First-principles data

1. Nb3Sb [Pm-3n], at 2 GPa: r2SCAN bulk modulus 190 GPa
2. ordered Ge0.5Si0.5HfSb [#115]: PBEsol bulk modulus 116 GPa
3. Ir4Mg4AlB [#12]: PET-OMAD-S (machine-learned potential) bulk modulus 134 GPa
4. In2PAs [P-4m2]: PET-OMAD-S (machine-learned potential) bulk modulus 58 GPa
5. antifluorite Li2S [Fm-3m]: PBEsol bulk modulus 42 GPa; vs experiment: bulk modulus 52 GPa
6. HfW3 [#123]: PET-OMAD-S (machine-learned potential) bulk modulus 230 GPa
7. BaCa2Bi2 [P-3m1]: PET-MAD-S 1.6+D3(BJ) (machine-learned potential) bulk modulus 28 GPa
8. TaMoRu3Ag3 [P-6m2]: PET-OMAD-S (machine-learned potential) bulk modulus 245 GPa
9. CaMg2Pd3 [P4/mmm]: optPBE-vdW bulk modulus 77 GPa
10. ordered Hf0.5Zr0.5RuSn [#115]: PBEsol bulk modulus 142 GPa
11. Zr4SiGe7 [Cm]: PBEsol bulk modulus 121 GPa
12. MnCo2FeN [#123]: PET-OMat-S (machine-learned potential) bulk modulus 179 GPa
13. AlSn3C3N [Pm]: SevenNet-0 (machine-learned potential) bulk modulus 153 GPa
14. Al3P2As [#12]: PET-OMAD-S (machine-learned potential) bulk modulus 70 GPa
15. V2Al3 [#12]: HSE06 bulk modulus 141 GPa
16. Zr3Ga5 [#47]: HSE06 bulk modulus 108 GPa